With MACE-MPA-0 (machine-learned potential), we obtain for rhombohedral VCu3S3Se (R3m, #160) a VRH shear modulus G of 26.05 GPa, a Young's modulus (Voigt–Reuss–Hill average) of 64.47 GPa, an elastic tensor component C11 of 71.63 GPa, an elastic tensor component C12 of 21.09 GPa, an elastic tensor component C13 of 27.48 GPa and an elastic tensor component C33 of 73.88 GPa.
Calculations on rhombohedral Sc2SnSe4 (R-3m, #166) with rVV10 yield a VRH shear modulus G of 18.85 GPa, a Young's modulus (Voigt–Reuss–Hill average) of 48.62 GPa, an elastic tensor component C11 of 82.86 GPa, an elastic tensor component C12 of 27.36 GPa and an elastic tensor component C13 of 20.43 GPa.
Calculations on orthorhombic Ru2Ti2C3N (Cmmm, #65) with PET-MAD-S 1.6 (machine-learned potential) yield a VRH shear modulus G of 113.5 GPa, a Young's modulus (Voigt–Reuss–Hill average) of 295.4 GPa, a Poisson's ratio (Voigt–Reuss–Hill average) of 0.301, a v_L (polycrystal) of 7.463 km s⁻¹, a polycrystalline shear wave velocity of 3.979 km s⁻¹ and an elastic Debye temperature θ_D of 612.8 K.
Calculations on tetragonal GaTi2Sb3 (P-4m2, #115) with PET-OMAD-S (machine-learned potential) yield a VRH shear modulus G of 65.48 GPa, a Young's modulus (Voigt–Reuss–Hill average) of 160.2 GPa, an elastic tensor component C11 of 155.0 GPa, an elastic tensor component C12 of 77.61 GPa, an elastic tensor component C13 of 53.69 GPa and an elastic tensor component C33 of 190.2 GPa.
With PET-OMat-S (machine-learned potential), we obtain for tetragonal ordered Ta0.5Nb2.5Co (I4/mmm, #139) a VRH shear modulus G of 40.34 GPa, a Young's modulus (Voigt–Reuss–Hill average) of 112.6 GPa, an elastic tensor component C11 of 247.5 GPa, an elastic tensor component C12 of 145.6 GPa, an elastic tensor component C13 of 147.1 GPa and an elastic tensor component C33 of 244.1 GPa.
Calculations on triclinic PbIn2CaI3Br3 (P1, #1) with HSE06 yield a VRH shear modulus G of 5.41 GPa, a Young's modulus (Voigt–Reuss–Hill average) of 14.29 GPa, a highest zone-center phonon frequency of the computed cell of 174.8 cm-1, an energy of mixing ΔE_mix (reference states: CaIn2PbBr6 and CaIn2PbI6, both in space group R3) of 4.990 meV/atom, a Poisson's ratio (Voigt–Reuss–Hill average) of 0.319 and a v_L (polycrystal) of 2.157 km s⁻¹.
With SevenNet-l3i5 (machine-learned potential), we obtain for cubic Mo3TiCN3 (Pm-3m, #221) a VRH shear modulus G of 39.80 GPa, a Young's modulus (Voigt–Reuss–Hill average) of 113.5 GPa, an elastic tensor component C11 of 482.2 GPa, an elastic tensor component C12 of 140.3 GPa, an elastic tensor component C44 of 5.02 GPa and a Poisson's ratio (Voigt–Reuss–Hill average) of 0.426.
With r2SCAN, we obtain for CdCN2 (R-3m) a VRH shear modulus G of 23.51 GPa, a Young's modulus (Voigt–Reuss–Hill average) of 65.36 GPa, a highest zone-center phonon frequency of the computed cell of 2076 cm-1, a Poisson's ratio (Voigt–Reuss–Hill average) of 0.390, a v_L (polycrystal) of 5.240 km s⁻¹ and a polycrystalline shear wave velocity of 2.223 km s⁻¹.
With MACE-MPA-0 (machine-learned potential), we obtain for Rb2BeO2 (I4/mmm) a VRH shear modulus G of 8.17 GPa, a Young's modulus (Voigt–Reuss–Hill average) of 21.93 GPa, an elastic tensor component C11 of 36.42 GPa, an elastic tensor component C12 of 13.35 GPa, an elastic tensor component C13 of 15.53 GPa and an elastic tensor component C33 of 49.84 GPa.
With PET-MAD-S 1.6 (machine-learned potential), we obtain for trigonal AlGa3In2N6 (P3m1, #156) a VRH shear modulus G of 86.42 GPa, a Young's modulus (Voigt–Reuss–Hill average) of 222.1 GPa, an elastic tensor component C11 of 292.9 GPa, an elastic tensor component C12 of 117.1 GPa, an elastic tensor component C13 of 94.31 GPa and an elastic tensor component C33 of 355.1 GPa.
Calculations on monoclinic AlGa3P2N2 (Pm, #6) with PBEsol yield a VRH shear modulus G of 66.91 GPa, a Young's modulus (Voigt–Reuss–Hill average) of 169.7 GPa, a highest zone-center phonon frequency of the computed cell of 659.0 cm-1, an energy of mixing ΔE_mix (reference states: Ga3AlP4 and Ga3AlN4, both in space group Pm) of 162.8 meV/atom, a Poisson's ratio (Voigt–Reuss–Hill average) of 0.268 and an empirically estimated Vickers hardness of 10.10 GPa.
Calculations on rhombohedral In4TeSeS2 (R3m, #160) with rVV10 yield a VRH shear modulus G of 13.34 GPa, a Young's modulus (Voigt–Reuss–Hill average) of 34.64 GPa, an elastic tensor component C11 of 60.66 GPa, an elastic tensor component C12 of 20.67 GPa, an elastic tensor component C13 of 16.66 GPa and an elastic tensor component C33 of 37.03 GPa.